DFT results

MoSSe (Pnma, No. 62), 2D slab, 3 layers thick by r2SCAN+D3(BJ)-ATM -> conduction band minimum below the vacuum level 4.15 eV
Ga₄CdAs₄S (R3m, No. 160), (112̄0) facet, 8.0 Å thick by DFT (PBEsol) -> conduction band minimum below the vacuum level 3.95 eV
alpha-BeCl2 (Ibam) by PBEsol+D3 -> formation energy per atom -1.51 eV/atom [experiment: formation enthalpy -494 kJ/mol (SiS2 type)]
ZnCd5S6 (P31m) by PET-OMat-S+D3(BJ) (machine-learned potential) -> energy of mixing ΔE_mix (reference states: ZnS and CdS, both in space group P63mc) 4.714 meV/atom
MnFe₂Si (manganese iron silicide) (Fm3̄m, No. 225) by DFT (PBEsol) -> near-Fermi-level density of states (DOS, window half-width ≈ 0.2 eV) 0.980 states/eV per atom, Fermi-surface average of vF 1.345 10⁵ m/s, spin polarisation of the electronic states near the Fermi level 97.36 %, maximum site-projected spin moment 2.308 μB
LiNa₃H₈O₄Cl₄ (C2/m, No. 12) by DFT (PBE) (remark: doubtful) -> hole eff. mass (directional harmonic avg.) 2.853 m_e
intermetallic In₂Ga (Fmmm, No. 69) by DFT (PBEsol) -> formation energy per atom 0.03 eV/atom
bcc Fe, (0 0 1) facet, 12.6 Å thick by PET-OMat-S (machine-learned potential) -> surface energy γ 2.67 J/m² [experiment: Fe (Im-3m): mean surface energy 2.1 J/m² (generally measured just below the melting point)]
delafossite CuYO2 (R-3m), (11-20) surface, 7.0 Å film by DFT (PBE) -> conduction band minimum below the vacuum level 1.96 eV
SrCd₂P₂ (strontium cadmium phosphide), thin (0001)-oriented layer, around 15 Å in thickness, indices relative to the ordered structure's axes by HSE06@PBE -> E_vac − E_VBM 4.62 eV
Fe₃GaN (iron gallium nitride) (Pm3̄m, No. 221) by DFT-LDA (remark: doubtful) -> near-Fermi-level density of states (DOS, window half-width ≈ 0.4 eV) 1.250 states/eV per atom
Sc₂In₂GaN₅ (scandium indium gallium nitride) (Cm, No. 8) by DFT (PBEsol) -> ρ 6.712 g/cm3, mean distance to the closest neighbouring atom 2.227 Å, mean separation ⟨d⟩ between gallium and its 6 closest neighbors 2.185 Å